Simulation summary

r²SCAN+rVV10 run on VOF3 (P212121) finished: hole effective mass along a = 3.2 m_e, c-axis hole mass m_h,c = 7.8 m_e, hole effective mass along the b axis = 13 m_e
r²SCAN+rVV10 run on BaZnMnTe3 (Cmcm, #63) finished: cell volume per atom = 29.9 A^3/atom
r²SCAN+U run on BaMgCrF7 (P2_1/c, #14) finished: enthalpy of formation = -3.68 eV/atom
DFT-r2SCAN run on VMo (Pm-3m, #221) finished: stiffness matrix element C11 = 401 GPa, stiffness matrix element C12 = 157 GPa, stiffness matrix element C44 = 42.5 GPa
r²SCAN+U+rVV10 run on Co(AsF6)2 (P-1) finished: stiffness matrix element C45 = 4.6 GPa, stiffness matrix element C46 = -0.2 GPa, stiffness matrix element C56 = -4.0 GPa
r²SCAN+U run on Y2MgCoO6 (P2_1/c, #14) finished: K_0 = 180 GPa
DFT-r2SCAN run on ThZr2Sn (Cmcm) finished: imaginary part of the dielectric constant due to interband transitions at 0.5 eV = 48, imaginary part of the dielectric constant due to interband transitions at 0.75 eV = 35, imaginary part of the dielectric constant due to interband transitions at 1 eV = 37, imaginary part of the dielectric constant due to interband transitions at 1.25 eV = 31, imaginary part of the dielectric constant due to interband transitions at 1.5 eV = 26, imaginary part of the dielectric constant due to interband transitions at 2 eV = 22
r²SCAN+U run on Co4InO8 (C2/m, #12) finished: stiffness matrix element C11 = 339 GPa, stiffness matrix element C12 = 86.2 GPa, stiffness matrix element C13 = 69.9 GPa, stiffness matrix element C22 = 332 GPa, stiffness matrix element C23 = 62.6 GPa, stiffness matrix element C33 = 192 GPa
DFT-r2SCAN run on Y4InSnO (Cmcm, #63) finished: main component V_zz of the EFG tensor at In = -4.55 ×10²¹ V/m², indium electric field gradient (EFG) asymmetry parameter = 0.63, magnitude of the In quadrupole coupling constant = 84.8 MHz, highest-frequency In NQR line = 13.7 MHz, main component V_zz of the EFG tensor at Sn = 3.79 ×10²¹ V/m², tin electric field gradient (EFG) asymmetry parameter = 0.59
r²SCAN+rVV10 run on Ba2CeZnS5 (Cmc2_1, #36) finished: mean energy of the filled zinc 3d states measured from the valence band edge = -5.94 eV, S 3p PDOS per atom integrated over occupied states = 5.0, mean energy of the filled sulfur 3p states measured from the valence band edge = -1.56 eV
r²SCAN+SOC run on MgGaAlSe4 (I-4, #82) finished: r2SCAN band gap with spin-orbit coupling = 2.73 eV
r²SCAN+rVV10 run on KLi2AgI4 (I-42m, #121) finished: electron effective mass = 0.33 m_e